Crystal & Symmetry & System & Method & Remark & Result & experiment \\
\hline
monoclinic rubidium beryllium chloride RbBeCl₃ & C2/m & neutral interstitial Cl, 30-atom supercell & DFT-HSE06 & - & calculated max. energy gap near EF 4.400 eV; calculated gap between the highest occupied and lowest unoccupied levels 2.189 eV; net spin magnetisation per cell 1 Bohr magnetons; highest spin magnetic moment among all atomic sites 0.378 Bohr magnetons & - \\
tetragonal intermetallic Mg₄Sc₃Ag & P4/mmm & (110) surface, 9.8-Å-thick slab & HISS & - & DOS near EF (about ±0.2 eV) 0.633 states/eV per atom & - \\
monoclinic intermetallic LaY₂Cu₂Al₇ & C2/m & neutral La on the Cu site, 36-atom supercell & DFT-r2SCAN & - & average outward movement of the atoms coordinating the defect site 0.272 Å; displacement d_max of the most displaced host atom 0.285 Å & - \\
cubic strontium lanthanum iron oxide Sr₃LaFe₄O₁₂ & Im3̄m & neutral vacancy on the O sublattice, 40-atom supercell & DFT-HSE06 & - & DOS near EF (about ±0.4 eV) 0.056 states/eV per atom; spin polarization near the Fermi level 99.86 %; highest spin magnetic moment among all atomic sites 3.932 Bohr magnetons & - \\
monoclinic ordered Ge₂.₇₅Si₀.₂₅C & Pm & B at the C position (site 1 of 4), site fraction 1/8 & revTPSS & doubtful: it includes the strain energy of another functional's geometry & energy of substitution -1.11 eV & - \\
monoclinic intermetallic Co₆Cu & C2/m & (001) surface, 14.7-Å-thick slab & DFT-HSE06 & - & calculated E_gap 0.00 eV & - \\
trigonal intermetallic PdAuIn₂ & P3̄m1 & (101̄0) surface, 7.3-Å-thick slab & BLYP & - & workfunction 3.44 eV & - \\
tetragonal intermetallic TaPt₈ & I4/mmm & (001) surface, 3.9-Å-thick slab & DFT-r2SCAN & - & workfunction 5.62 eV & - \\
cubic AgB₂C₈CuN₈ & F4̄3m & - & B1WC & - & calculated E_gap 4.69 eV & - \\
monoclinic AsS₂SeSn₄ & P2/m & neutral vacancy on the S sublattice (site 1 of 2), 32-atom supercell, referenced to the pure elements & DFT-r2SCAN & - & defect formation enthalpy ΔHf 1.33 eV & - \\
Ti2CrIr & Fm-3m & (110) surface, 8.6 Å film & DFT-r2SCAN & - & average distance from each atom to its closest neighbor 2.600 Å; geometric slab thickness excluding atomic radii 6.600 Å; closest atom–atom distance 2.529 Å & - \\
tetragonal intermetallic Ta₈V & I4/mmm & - & DFT-PBEsol & - & B0 206 GPa & - \\
hcp gold & P6₃/mmc & (112̄0) surface, 8.5-Å-thick slab & SevenNet-0 (machine-learned potential) & - & E_surf 0.85 J m⁻² & Au (Fm-3m): mean surface energy = 1.39 J/m² (at the melting point) \\
In3Te4 & R-3m & Hf substituting for In (site 2 of 2), 1 in 12 & rVV10 & - & energy of substitution -0.94 eV & - \\
orthorhombic iridium tungsten oxide IrWO₅ & Amm2 & F at the O position (next to 2 Ir and 1 W), site fraction 1/20 & DFT-HSE06 & - & energy of substitution -0.21 eV & - \\
cubic cesium thallium ruthenium fluoride Cs₂TlRuF₆ & Fm3̄m & (110) surface, 6.5-Å-thick slab & r2SCAN+D3(BJ)-ATM & - & net magnetization 0.10 Bohr magnetons per atom & - \\